Relaxed structures from a DFT study of Ca on Al's site next to Ge on Al's site in Al2O3 (R-3c)

They can include metastable forms, forms that only their symmetry keeps from distorting, and reference structures, such as a clean host or a free molecule. Many lattices were held, and may come from another functional. Learned potentials proposed many of the starting structures, and made any amorphous part.

A supercell with the defect (74 Al, 1 Ca, 1 Ge and 114 O atoms), relaxed in r2SCAN:
190
Lattice="4.7596 10.9917 -4.3321 7.1393 -9.6178 -4.3321 -11.8989 -1.374 -4.3321" pbc="T T T"
Al 0.004 0.015 -11.091
Al 0.004 -2.766 -10.603
Al -2.366 1.385 -10.603
Al 2.384 1.368 -10.591
O -3.114 -5.38 -9.755
O -0.924 -4.143 -9.778
O 1.644 -2.855 -9.753
O 4.035 -1.256 -9.75
O 1.456 -0.008 -9.755
O 6.227 0.004 -9.759
O -0.71 1.27 -9.777
O -3.109 2.85 -9.753
O -3.11 -2.851 -9.749
O -0.735 -1.27 -9.749
O -3.292 -0.002 -9.749
O 4.033 1.263 -9.749
O 1.652 2.836 -9.742
O -0.93 4.113 -9.75
O -3.13 5.365 -9.743
Al -4.767 -5.502 -8.905
Al 0.005 -5.494 -8.908
Al 2.389 -1.379 -8.905
Al 7.139 -1.373 -8.914
Al 4.757 2.747 -8.904
Al -4.759 2.757 -8.905
Al -0.004 2.75 -8.907
Al -2.42 6.854 -8.905
Ge -2.378 -1.374 -8.82
Al -4.758 -8.244 -8.428
Al -2.377 -4.169 -8.431
Al 2.384 -4.119 -8.422
Al -4.801 0.021 -8.431
Al 0.04 0.025 -8.431
Al 4.759 0.001 -8.428
Al 9.52 0 -8.432
Al -2.384 4.123 -8.422
Al 2.374 4.096 -8.42
Al -4.767 8.252 -8.417
O -1.592 -2.693 -7.669
O -3.914 -1.396 -7.669
O -1.63 -0.033 -7.669
O -3.834 -9.616 -7.591
O -6.41 -8.359 -7.588
O -1.656 -8.356 -7.578
O -4.032 -6.77 -7.582
O 0.721 -6.752 -7.574
O -6.222 -5.511 -7.593
O -1.462 -5.51 -7.578
O 3.302 -5.481 -7.567
O -4.039 -4.258 -7.6
O 0.734 -4.24 -7.588
O 5.499 -4.229 -7.581
O -6.417 -2.638 -7.588
O 3.125 -2.634 -7.593
O 7.876 -2.63 -7.577
O 0.948 -1.37 -7.6
O 5.685 -1.373 -7.589
O 10.439 -1.373 -7.586
O -6.419 -0.101 -7.578
O 3.12 -0.109 -7.582
O 7.871 -0.11 -7.586
O -4.046 1.505 -7.6
O 0.744 1.488 -7.578
O 5.486 1.486 -7.59
O 10.25 1.482 -7.586
O 3.306 2.743 -7.577
O 8.065 2.737 -7.579
O -6.225 2.755 -7.583
O -1.455 2.755 -7.588
O -4.041 4.022 -7.593
O 0.728 4 -7.575
O 5.488 4.009 -7.574
O -6.412 5.609 -7.59
O -1.664 5.599 -7.567
O 3.107 5.595 -7.582
O -3.846 6.876 -7.581
O -6.42 8.135 -7.578
O -1.659 8.129 -7.577
O -4.03 9.731 -7.574
O 0.908 6.836 -7.525
Al 9.532 -2.759 -6.759
Al 7.125 1.368 -6.759
Al -7.142 -6.873 -6.74
Al -2.389 -6.881 -6.73
Al 2.369 -6.85 -6.722
Al -4.78 -2.79 -6.739
Al 4.764 -2.75 -6.74
Al 0.048 -2.746 -6.739
Al -7.143 1.387 -6.73
Al -2.405 1.413 -6.738
Al 2.395 1.371 -6.73
Al -4.759 5.5 -6.74
Al -0.012 5.476 -6.722
Al 4.758 5.496 -6.74
Al -2.378 9.619 -6.74
Al 2.383 -9.6 -6.255
Al -0.007 -5.494 -6.256
Al 4.764 -5.501 -6.257
Al -7.133 -1.369 -6.256
Al 7.124 -1.369 -6.271
Al -9.526 2.747 -6.258
Al 0.002 2.74 -6.256
Al 4.763 2.754 -6.258
Al -2.378 6.875 -6.257
Al 2.363 6.863 -6.255
Al 7.134 6.868 -6.257
Al -4.773 -5.503 -6.25
Al 2.393 -1.383 -6.25
Al -4.758 2.763 -6.25
Ca -2.379 -1.374 -5.911
O 4.034 -9.731 -5.422
O 1.645 -8.134 -5.396
O 6.41 -8.143 -5.426
O -0.923 -6.874 -5.411
O 3.839 -6.865 -5.403
O -3.119 -5.664 -5.406
O 1.646 -5.618 -5.408
O 6.415 -5.614 -5.418
O -5.594 -4.062 -5.434
O -0.738 -4.002 -5.429
O 4.058 -4.02 -5.411
O -3.484 -3.036 -5.374
O 1.556 -2.815 -5.434
O -8.067 -2.738 -5.407
O 6.225 -2.745 -5.421
O -10.245 -1.48 -5.397
O -5.475 -1.481 -5.429
O -0.387 -1.5 -5.374
O 4.043 -1.489 -5.418
O -7.871 0.114 -5.411
O 1.706 0.13 -5.407
O 6.395 0.123 -5.445
O -3.266 0.413 -5.373
O -10.441 1.372 -5.417
O -5.724 1.411 -5.406
O -0.924 1.36 -5.429
O 3.858 1.386 -5.41
O -7.888 2.647 -5.41
O 1.655 2.638 -5.412
O 6.419 2.638 -5.423
O -3.099 2.753 -5.434
O -5.492 4.245 -5.418
O -0.716 4.234 -5.408
O 4.03 4.234 -5.417
O -3.307 5.523 -5.411
O 1.463 5.491 -5.397
O 6.21 5.494 -5.418
O -0.733 6.757 -5.403
O 4.023 6.764 -5.427
O 1.652 8.358 -5.421
O 6.415 8.351 -5.403
O 3.835 9.616 -5.421
Al 4.761 -8.244 -4.582
Al -2.388 -4.19 -4.558
Al 2.414 -4.15 -4.573
Al -9.517 0.002 -4.572
Al -4.814 0.041 -4.557
Al 0.064 0.026 -4.558
Al 4.76 -0.005 -4.575
Al 2.382 4.119 -4.572
Al -2.372 4.164 -4.573
Al 4.76 8.242 -4.583
Al 2.377 -6.881 -4.085
Al -4.782 -2.805 -4.085
Al 4.762 -2.753 -4.09
Al 0.061 -2.74 -4.085
Al -7.157 1.392 -4.088
Al -2.417 1.422 -4.085
Al 2.405 1.381 -4.088
Al 0.012 5.498 -4.085
Al 4.76 5.494 -4.096
O -1.656 -2.845 -3.295
O -4.015 -1.266 -3.295
O -1.467 -0.012 -3.295
O 3.109 5.381 -3.259
O 3.109 -5.396 -3.249
O 0.929 -4.129 -3.245
O 3.123 -2.868 -3.234
O 0.766 -1.258 -3.193
O -6.226 0.007 -3.25
O 3.312 0.003 -3.243
O -4.052 1.291 -3.193
O 0.741 1.266 -3.25
O -1.648 2.868 -3.244
O 3.111 2.864 -3.245
O 0.924 4.121 -3.242
Al -2.379 -1.374 -2.416
Al 2.404 -1.375 -2.39
Al 0.002 2.746 -2.407
Al 0.014 -0.012 -1.923
